DFT results

Formula, Symmetry, Case, Functional, Remark, Result
Si, "Fd-3m, cubic", "In_Si at a Lomer edge dislocation, Burgers vector 1/2⟨110⟩, line along ⟨110⟩, glide plane (001), core structure: 5/7 ring, one defect per 15.4 Å of line", HSE06 on r2SCAN geometries, the same calculation in r2SCAN missed its lab check; the crystal between the cell's cores is strongly sheared, "dislocation binding energy for a Fermi level 0.23 eV above the valence band maximum, positive if attractive 1.54 eV; dislocation binding energy for a Fermi level 0.93 eV above the valence band maximum, positive if attractive 1.54 eV"
amorphous In-Ga-O with In:Ga = 1:1, -, "O atom (bonded to 2 In and 1 Ga; 3.20 Å from the defect) (the higher in coupling of 2 such) at an O vacancy (charge 0; the missing O was bonded to 2 In and 1 Ga; nearest metals In at 1.6 Å, In at 1.8 Å, Ga at 2.2 Å, Ga at 3.6 Å and Ga at 3.7 Å)", HSE06 on r2SCAN geometries, such values missed their lab check; a learned potential made the glass, ¹⁷O QCC (C_Q) 6.46 MHz
"Bi-doped SiGe (F-43m, 7.3×10²⁰ cm⁻³, 3.12% of Si sites substituted)", -, "long-range-ordered alloy, regularly spaced neutral dopants, constrained to the pristine r2SCAN cell, no SO coupling", r²SCAN, the same calculation in HSE06 missed its lab check; the Fermi level is uncertain, Fermi energy measured from the top of the valence band 0.933 eV
"HCl-exposed hydroxylated m-ZrO2(-111) (starting surface 4.5 bridging OH/nm², HCl uptake 4.5 per nm²)", -, surface area of 1.33 nm² per cell, RPBE//r2SCAN+rVV10, "a rebuilt layer, which a real surface needn't reach", ΔE_vac vs. the unmodified surface (referenced to the potential deep in the slab) 1.60 eV
decomposition of surface-bound CH2CH(CH2)O to surface-bound CH2CH(CH)O and hydrogen adatom on Mo(111), -, -, RPBE//rev-vdW-DF2, -, activation energy (E_a) relative to the adsorbed reactant state 1.02 eV
isolated Ge⁰–Ta⁰ atom pair, -, "zero of energy at infinitely separated atoms, lowest electronic state obtained", scalar-relativistic LDA, not checked against measurements, interaction energy at a separation of 0.8 Å 460.5 eV; interaction energy at a separation of 0.9 Å 278.6 eV
VO2 + F channel of gas-phase VO2F dissociation, -, -, PBE0-D3(BJ)//ωB97X-D3(BJ), not checked against measurements, dissociation energy at 0 K 5.49 eV
β-Si3N4 (0001) with surface densities of 6.0 nm⁻² for NH2 and 6.0 nm⁻² for NH, -, "surface N atom (bonded to 2 H and Si, and to Al of the adsorbate; donating an H bond to N; level with the adsorbate-free surface's top heavy atom) beside intact adsorbed AlHMe2, surface concentration Γ = 0.67 nm⁻²", PBEsol ΔSCF on r2SCAN+rVV10 geometries, "its lab check passed, but had no case like this", N 1s XPS binding energy referred to the vacuum level of the surface before adsorption and calibrated to a single measured peak 402.80 eV; N 1s binding energy shift relative to the substrate peak 2.25 eV
wurtzite GaN, -, "Pt interstitial (Pt_i), charge +2, atom: Ga with 3 N at 1.86 to 2.08 Å and 1 Pt at 2.32 Å, 2.3 Å from the defect", HSE06 ΔSCF on r2SCAN geometries, "such values missed their lab check, which had only other elements", ΔBE(Ga 2p) vs. defect-free bulk 1.50 eV
"Au/Au(1 ML)/W(110) with the overlayer pseudomorphic, single adatom", -, -, r2SCAN+rVV10, this method missed its lab check on metal adatoms; the added element's arrangement is assumed, energy change on adsorbing an isolated atom on the surface (negative if bound) -3.308 eV
antiphase boundary on (1 1 0) with displacement vector 1/2[1 -1 0] in L12 Al3Sc, -, -, PBEsol + Landauer transport, the same calculation in r2SCAN missed its lab check on pure metals' clean boundaries, specific resistance 1.45 fΩ m²; mean electron reflection probability 45.5 %; specific Landauer conductance (per unit area) 0.3136 ×10¹⁵ S/m²
"anatase TiO2:In (2 In replacing Ti, 1 O vacancy, 12-formula-unit cell)", -, "lowest in energy of the arrangements tried, cell shape and volume relaxed, space group P1, parent anatase cell axes with a ≤ b", DFT-LDA, not checked against measurements; includes local shifts around the defects, mean Ti polar displacement along the a axis 0.007 Å; mean Ti polar displacement ⟨u_b⟩ 0.005 Å; mean polar off-centring of titanium along the c axis 0.014 Å; P_ion (formal charges) 2.7 μC cm⁻²
NbPSe, "Immm, orthorhombic", "relaxed using the r2SCAN functional, a the shortest axis and c the longest", LAK, -, "(ρ₀λ)_a, constant mean free path 22.9 ×10⁻¹⁶ Ω m²; resistivity–mean free path product for transport along b, constant-λ approximation 20.3 ×10⁻¹⁶ Ω m²; ρ₀λ product along c (constant mean free path approximation) 47.9 ×10⁻¹⁶ Ω m²; resistivity times electron mean free path (same λ for all states, from the directional mean of the conductivity) 26.3 ×10⁻¹⁶ Ω m²"
reaction Mo((CH3)3CNH)(NH)* → Mo((CH3)3CN)(NH)* + H* on Mo/N-terminated β-Mo2N(001), -, -, harmonic transition-state theory on optB88-vdW//rev-vdW-DF2, "the same calculation in rev-vdW-DF2 missed its lab check on barriers; the barrier may be too low, as DFT didn't follow the whole path", decadic logarithm of the forward rate coefficient in s⁻¹ at 200 °C 6.2; decadic logarithm of the forward rate coefficient in s⁻¹ at 300 °C 7.4; decadic logarithm of the forward rate coefficient in s⁻¹ at 400 °C 8.3
gaseous Cu(OAc) in the saturated vapor over solid Cu(OAc), -, chain-like P21/m structure with a 4-formula-unit primitive cell, r2SCAN-D4//rev-vdW-DF2, "the same calculation in rev-vdW-DF2 missed its lab check on differences between like compounds; melting and decomposition are ignored; this method overstates metal-organics' vapor pressures, on average over tenfold; a free molecule has an imaginary mode", vapor mole fraction y_i at P_sat = 1 Torr 1e-12
decomposition of surface-bound CH2CCC to surface-bound CHCCC and hydrogen adatom on Ru(0001), -, -, harmonic transition-state theory on RPBE//rev-vdW-DF2, -, "decadic logarithm of the forward rate coefficient in s⁻¹ at 200 °C 7.0; decadic logarithm of the forward rate coefficient in s⁻¹ at 300 °C 8.1; decadic logarithm of the forward rate coefficient in s⁻¹ at 400 °C 9.0; log10 of the site-normalized backward rate constant in s⁻¹ at unit coverages, 300 °C 6.8"
the reactant complex of the gas-phase reaction HfCp2Cl2 + Si(OH)3(Si(OH)3) → Hf(Si(OH)3)Cp2Cl + SiCl(OH)3, -, "singlet; second reactant: a molecular model of an oxygen vacancy, which is an Si-Si bond; surface modeled: silica", PW6B95-D3(BJ)//ωB97X-D3(BJ), not checked against measurements, enthalpy change from the free reactants at 298 K -47.6 kJ mol⁻¹
amorphous InGaZnO4 cooled from the melt at 3 K/ps, -, "Ga atom (bonded to 4 O; 3.96 Å from the defect) at an O vacancy (charge 0; the missing O was bonded to 1 In, 1 Ga and 2 Zn; nearest metals In at 1.5 Å, Ga at 1.8 Å, Zn at 2.2 Å, Zn at 2.7 Å and Ga at 3.5 Å)", r²SCAN, such values missed their lab check; a learned potential made the glass; includes a lasting rearrangement of the glass, C_Q(⁷¹Ga) -13.3 MHz; EFG asymmetry parameter η 0.89
SiO2 in a low-density amorphous state, -, "one HCl molecule, lowest-energy interstitial site of one cell, centre 3.27 Å from the nearest pristine host atom, shortest contact with the host H···O 2.00 Å", r2SCAN on r2SCAN+rVV10 geometries, not checked against measurements; the glass is a bond-switching model, "gas insertion energy E_ins (w.r.t. the free gas, negative for binding) -0.20 eV"
gas-phase dissociative electron attachment e⁻ + Ti(SiH3)(OMe)3 → Ti(OMe)3 + SiH3⁻, -, -, r2SCAN-D4//ωB97X-D3(BJ), not checked against measurements, thermochemical threshold at 0 K 0.83 eV
the reaction CH2CH* → CH2* + CH* on Co/Si-terminated CoSi(100), -, -, optB88-vdW//rev-vdW-DF2, not checked against measurements, "surface reaction energy ΔE, each adsorbate in its own cell 0.69 eV"
elementary step SiHCH3* + * → CH3* + SiH* on Ni(111), -, -, r2SCAN+rVV10//rev-vdW-DF2, not checked against measurements, "surface reaction energy ΔE, each adsorbate in its own cell 0.45 eV"
polar orthorhombic (Pca21) ZrO2 with Ti on 6.25% of the cation sites, -, "(001) film at +2% biaxial strain, one quasi-random Zr30Ti2O64 cell, lowest unconstrained path found for polarization reversal in 32 formula units", r²SCAN, not checked against measurements; the path passes a structure below both polar states; its saddle is one of uniform reversal, "transition-state energy for polarization switching, relative to the initial polar state 1.0 meV per formula unit"
gas-phase dissociation guan⁻ → (CH3)2NC(N)NCH(CH3)2⁻ + iPr, -, "parent molecule: the neutral radical of the N,N'-diisopropyl-2-dimethylamidoguanidinato ligand", ωB97M-V//ωB97X-D3(BJ), not checked against measurements, D(0 K) 3.19 eV
"W native oxide, modeled as a-WO3 with 4.1 OH/nm²", -, "reaction [C4H9S]* + MoO2Cl2 → Cl* + [C4H9S]MoO2Cl at a full inhibitor layer of butanethiol (bound by BuSH + OH* → C4H9S* + H2O; 4.1 per nm²), less one molecule per cell,, A = 1.46 nm² per cell", optB88-vdW//r2SCAN+rVV10, not checked against measurements; in the adsorbed product the ligand only bridges to the surface; one patch of a glass that a learned potential made; other bonds change too, ΔE_rxn (separated reactants → adsorbed products) -0.12 eV
"self-trapped holes (peroxide, charge state +2) in amorphous In-Ga-O (In:Ga = 3:1)", -, "in a few-Å radius around an O site at the VB edge, original nearest neighbors In 2.05 Å, In 2.14 Å, In 2.19 Å", HSE06 (relaxed in HSE06), "a learned potential made the glass; not checked against measurements, and a related check on crystals missed; one site in one model; a lower form of another sort isn't counted", correlation energy U including structural relaxation -1.77 eV
interstitial H near the Si(001)/SiO2 interface, -, "7.1 Å into the Si from interface 1, bonded to 2 Si at charge +1, bonded to 1 Si at charge -1, Fermi level at the VBM of Si, against H2 molecules", HSE, one site in one model; its depth differs with its charge; not checked against measurements, E_form(q = -1) 2.45 eV
"V(110)–Rh(111) contact (bcc V, fcc Rh)", -, "lowest layer listed first, strain within 2.5%, close-packed rows parallel", r²SCAN, an idealized interface, areal Bader charge density of the bottom V 6.8 e/nm²; top Rh net Bader charge per unit interface area -6.8 e/nm²
SiF⁻ + NH3⁺ ion-pair channel of gas-phase SiF(NH3) under electron impact, -, -, CCSD(T)//ωB97X-D3(BJ), not checked against measurements, thermochemical threshold at 0 K 10.03 eV
splitting of chemisorbed CH3CH2CH2 into adsorbed CH3CH2CH and a hydrogen adatom on Si-terminated Mo3Si(110), -, -, harmonic transition-state theory on optB88-vdW//rev-vdW-DF2, the same calculation in rev-vdW-DF2 missed its lab check on barriers, "decadic logarithm of the forward rate coefficient in s⁻¹ at 200 °C 4.1; decadic logarithm of the forward rate coefficient in s⁻¹ at 300 °C 5.7; decadic logarithm of the forward rate coefficient in s⁻¹ at 400 °C 6.8; log10 of the site-normalized backward rate constant in s⁻¹ at unit coverages, 300 °C 11.4"
amorphous In-Ga-O with In:Ga = 1:2, -, "O atom (bonded to 1 In and 2 Ga at 1.84 to 2.23 Å), defect-free quenched configuration #2", HSE06 on r2SCAN geometries, such values missed their lab check; a learned potential made the glass, ¹⁷O QCC (C_Q) 4.56 MHz
non-crystalline sp² BN, -, "one Ne atom, lowest-energy interstitial site of one cell, centre 3.11 Å from the nearest pristine host atom, shortest contact with the host Ne···B 3.11 Å", r2SCAN on r2SCAN+rVV10 geometries, not checked against measurements; the glass is a bond-switching model, "gas insertion energy E_ins (w.r.t. the free gas, negative for binding) -0.08 eV"